DFT results

Crystal	Symmetry	System	Functional	Remark	Result
cubic AlRu	Pm-3m	step running parallel to [011] on Al-terminated (100) terraces, unreconstructed, one layer high, from the vicinal (6 -1 1) surface with terraces 12.6 Å wide, second lowest-energy edge termination in PBEsol at midway chemical potentials, whose least coordinated atom is Al with 4 neighbours, with 1 more Al atom per period than the crystal and its terraces would have, for the Al atom with 13 neighbours within 3.09 Å	GGA-PBEsol	-	outward displacement from the bulk position normal to the vicinal surface -0.05 Å; mean bond strain with respect to the bulk crystal -0.8 %
dissociation AlH(Me-amd)* → AlH* + Me-amd* on the Al/Rh-terminated RhAl(110) surface	-	Me-amd: N,N'-dimethylacetamidinate	optB88-vdW//rev-vdW-DF2	this method puts whole depositions too far uphill	ΔE of reaction with adsorbates at infinite separation 0.93 eV
gaseous Mg(NH2)(OtBu)⁺	-	doublet, rearranged, cation of: amido(tert-butoxo)magnesium	ωB97X-D3(BJ)	-	Mg–N interatomic distance 2.101 Å; Mg–O interatomic distance 1.795 Å
Pt(111) with an adlayer of Si atoms	-	1.29 nm² cell	rev-vdW-DF2	-	average formation energy per adsorbate with respect to SiH4 and H2 gases, 0.8 adsorbates/nm² -1.85 eV; average formation energy per adsorbate with respect to SiH4 and H2 gases, 2.3 adsorbates/nm² -1.80 eV; average formation energy per adsorbate with respect to SiH4 and H2 gases, 4.7 adsorbates/nm² -1.71 eV; average formation energy per adsorbate with respect to SiH4 and H2 gases, 5.4 adsorbates/nm² -1.62 eV; average formation energy per adsorbate with respect to SiH4 and H2 gases, 9.3 adsorbates/nm² -1.21 eV; average formation energy per adsorbate with respect to SiH4 and H2 gases, 15.5 adsorbates/nm² -0.82 eV
substitutional Zr–Se vacancy complex, with Zr at the Mo site, in freestanding monolayer 2H-MoSe2	-	-	HSE	the spin is unsure; such sites, shapes and spins missed their lab check	M_tot (spin only, q = +1) 3 Bohr magnetons; M_tot (spin only, q = 0) 2 Bohr magnetons
amorphous HfF4	-	ligand transfer F* + AlCl(CH3)2 → Cl* + AlF(CH3)2, which hands Cl to a top Hf atom (originally bonded to 6 F), 1.39 nm² cell	r²SCAN+rVV10	this method missed its lab check on barriers; a barrierless path may exist; a lower path may exist; much of the barrier may be the way back from a partly reacted state; one site of one small amorphous model	energy of the transition state relative to the isolated reactants -0.85 eV; reverse reaction barrier with the products still adsorbed 0.71 eV
reaction Ir(C2H4)2(Cp)* → Ir(C2H4)(Cp)* + C2H4* on Ir(111)	-	-	optB88-vdW//rev-vdW-DF2	this method puts whole depositions too far uphill	ΔE of reaction with adsorbates at infinite separation -2.44 eV
freestanding (101)-oriented HfO2 thin film 8 cation layers thick, cut from the ferroelectric orthorhombic Pca2_1 phase	-	polar axis c, with 5 H2O taken up on each face per 36 Å² cell	r²SCAN on r²SCAN+rVV10 geometries	not checked against measurements; it may have no barrier to the lower form; some molecules are loosely bound and turn easily; sensitive to the arrangement of H; only metastable	difference in vacuum energy level, positively poled face minus negatively poled face -3.03 eV
neutral Zn atom interacting with a neutral Hg atom in vacuum	-	lowest electronic state found, head-on collision, by centre-of-mass energy	scalar-relativistic PBE0	not checked against measurements	minimum interatomic separation R_min in a collision at 1000 eV 0.671 Å; minimum interatomic separation R_min in a collision at 3000 eV 0.495 Å
clean Ge(001)-2×1	-	reaction Sn (adatom) + Ge (top layer) → Sn (top layer) + Ge (adatom) (incorporation of an adatom), 2.56 nm² cell	HSE06-D3(BJ)//r²SCAN+rVV10	not checked against measurements	incorporation energy (negative if favorable) 0.12 eV
neutral H atom interacting with a neutral Cu atom in vacuum	-	lowest electronic state found, classical scattering by the repulsive part of the potential, by centre-of-mass energy	scalar-relativistic PBE0	not checked against measurements	diffusion cross-section Q⁽¹⁾ at E = 100 eV 0.712 Å²; diffusion cross-section Q⁽¹⁾ at E = 300 eV 0.340 Å²; diffusion cross-section Q⁽¹⁾ at E = 1000 eV 0.125 Å²; diffusion cross-section Q⁽¹⁾ at E = 3000 eV 0.0379 Å²
hcp Ru	P63/mmc	Ni migration by the vacancy mechanism, path: the lowest for long-range travel, on Ru's site, paired with a vacancy of Ru	RPBE	a rival form or path lies close; the same calculation in PBEsol missed its lab check	ΔVm (> 0 if the migration barrier rises under compression) 1.9 Å^3; rate of change of the diffusion barrier with equibiaxial tensile strain in the (001) plane -42 meV/%; minimum strain derivative of the migration barrier over orientations, uniaxial stress along [100] (tensile strain positive) -38 meV/%; highest change in migration barrier per unit tensile strain over all orientations, uniaxial stress along [100] 27 meV/%
O solute at the bcc Mo Σ5 (001) twist grain boundary	-	one solute atom per 0.99 nm²	RPBE	only its sign in r2SCAN was checked against measurements	Rice-Wang embrittlement energy per solute atom, signed negative for embrittlers and positive for cohesion enhancers, solute not redistributed after cleavage -1.16 eV
reaction TiCpCl3* + H* → TiCl3* + CpH* on Si-terminated C49-TiSi2(021) (axes a < c < b)	-	-	r²SCAN+rVV10//rev-vdW-DF2	this method puts whole depositions too far uphill; the surface itself rearranges	ΔE of reaction with adsorbates at infinite separation -0.40 eV
EI fragmentation pathway NbF + e⁻ → Nb⁺ + F + 2e⁻ (gas phase)	-	-	B2GP-PLYP-D3(BJ)//ωB97X-D3(BJ)	not checked against measurements; an atom's spin-orbit lowering may be too small	thermochemical threshold Eth(0 K) 12.55 eV
orthorhombic AlZr	Cmcm	zirconium interstitial (Zr_i)	PBEsol + transition-state theory with r²SCAN vibrations	the same calculation in r2SCAN missed its lab check on diffusion in compounds; its lowest form is Zr on Al's site plus Al interstitial	log10(D_defect,c / cm² s⁻¹) at 300 °C -9.4
tetragonal Hg3Ca5	I4/mcm	r2SCAN structure	LAK	-	ballistic-limit conductance per cross-sectional area, current crossing the (001) plane 0.383 ×10¹⁵ S/m²; ballistic-limit conductance per cross-sectional area, current crossing the (100) plane 0.318 ×10¹⁵ S/m²; ballistic-limit conductance per cross-sectional area, current crossing the (110) plane 0.338 ×10¹⁵ S/m²; ballistic-limit conductance per cross-sectional area, current crossing the (101) plane 0.348 ×10¹⁵ S/m²; ballistic-limit conductance per cross-sectional area, current crossing the (111) plane 0.350 ×10¹⁵ S/m²
Be-doped monoclinic ZrO2 (P21/c) with Be on 3.12% of cation sites and charge-compensating vacancies on 1.56% of O sites	-	clamped to the polar phase's (001) plane at -2% biaxial strain, in its own lowest orientation, one quasi-random Zr31BeO63 cell	GGA-PBEsol	not checked against measurements	shortest lattice parameter of the pseudocubic cell 4.967 Å; intermediate pseudocubic lattice parameter 5.148 Å; pseudocubic long-axis length 5.366 Å
gas-phase DEA reaction Sn(O)H + e⁻ → SnH⁻ + O	-	-	B2GP-PLYP-D3(BJ)//ωB97X-D3(BJ)	not checked against measurements	thermochemical threshold Eth(0 K) 2.34 eV
a-InGaZnO (In:Ga:Zn = 4:1:1)	-	O atom (neighbours In at 2.07 Å (which has 5 O), In at 2.08 Å (5 O), In at 2.14 Å (6 O); 2.42 Å from the defect) at an O vacancy (charge +1; the missing O was bonded to 3 In and 1 Zn; nearest metals In at 2.0 Å, In at 2.3 Å, Zn at 2.4 Å, In at 2.4 Å and Zn at 3.2 Å)	LAK on r²SCAN geometries	a learned potential made the glass; it may ionize in a larger cell; this form is never the stable one in HSE06	s-projected atomic spin population (PAW sphere) 0.006 electrons; α minus β p-electron population in the atom's PAW sphere 0.042 electrons
bare W(110)	-	reaction Mo(CO)6 → Mo(CO)5* + CO* at a full inhibitor layer of trichloro(propyl)silane (bound by Si(nPr)Cl3 → SiC3H7* + 3 Cl*; 1.3 per nm²), 1.48 nm² cell, gas at 10 Pa	transition-state theory on optB88-vdW//r²SCAN+rVV10	not checked against measurements; an unconfirmed saddle; the inhibitors move aside, over an unknown barrier; with estimated vibrations	Arrhenius activation energy for reaction from the adsorbed state (250 °C) 0.34 eV; common logarithm of the forward reaction rate coefficient (per second, from the adsorbed state) at 250 °C 9.8; log10(k_−1/s⁻¹) for the reverse step at 250 °C 7.7; log10 of the one-way (forward) rate per site in s⁻¹ at 250 °C, with no reverse reaction 4.2
cubic Cu	Fm-3m	substitutional Fe on the Cu site at the (111) extrinsic stacking fault	r²SCAN	not checked against measurements; an electronic state is unsure	ΔE_seg (site adjacent to the fault plane, nearest position, negative = segregation favored) -0.008 eV
α-quartz SiO2(0001) with a geminal silanol density of 9.7 nm⁻²	-	surface Si atom (bonded to 3 O, and to O of the adsorbate; 1.0 Å below the adsorbate-free surface's top heavy atom) beside reacted atomic O (turned into HO2 (with OH from the slab, on Si)), coverage 0.70 per nm²	PBEsol ΔSCF on r²SCAN+rVV10 geometries	its lab check passed, but had no case like this; other products may be lower	silicon 2p3/2 ionisation energy referred to the adsorbate-free surface's vacuum level after calibration against a single measured line 108.39 eV; Si 2p3/2 CLS relative to the substrate component -0.05 eV
β-Si3N4	-	antimony-on-nitrogen substitution (Sb_N), on the N site with 3 Si neighbours at a mean 1.74 Å, net spin 1 μB at charge +1 and 0 μB at charge 0	DD-r²SCAN	it has rearranged away from the named sites; one charge is never the lowest (negative U)	offset ΔQ of the potential energy curve minima for charge states +1 and 0 2.50 amu^½ Å; peak atomic displacement for the +1/0 charge-state pair 0.36 Å